| Compound | Case | Functional | Remark | Result |
|---|---|---|---|---|
| zinc blende SiGe | vacancy–H defect pair (v_Si–H_i), ordered alloy, total magnetic moment 1 μB for q = 0 and 2 μB for q = -1 | r²SCAN | the spin is unsure; such values missed their lab check | energy released on relaxing charge state 0 from the equilibrium geometry of charge state -1 to its own 0.06 eV; S_HR in charge state 0, from the geometry of charge state -1 6.3; effective mode energy in charge state 0, one-dimensional 0/-1 configuration coordinate 9 meV; energy released on relaxing charge state -1 from the equilibrium geometry of charge state 0 to its own 0.10 eV; S_HR in charge state -1, from the geometry of charge state 0 9.3; effective mode energy in charge state -1, one-dimensional 0/-1 configuration coordinate 10 meV |
| beta-Si3N4 | C–Hf defect pair (C_Si–Hf_Si), μ_tot(q = +1) = 1 μB, μ_tot(q = 0) = 0 μB, q = 0 in a metastable atomic configuration | HSE06 | such values missed their lab check | energy released on relaxing charge state +1 from the equilibrium geometry of charge state 0 to its own 0.90 eV; S_HR in charge state +1, from the geometry of charge state 0 20; effective mode energy in charge state +1, one-dimensional +1/0 configuration coordinate 38 meV; energy released on relaxing charge state 0 from the equilibrium geometry of charge state +1 to its own 1.01 eV; S_HR in charge state 0, from the geometry of charge state +1 21; effective mode energy in charge state 0, one-dimensional +1/0 configuration coordinate 40 meV |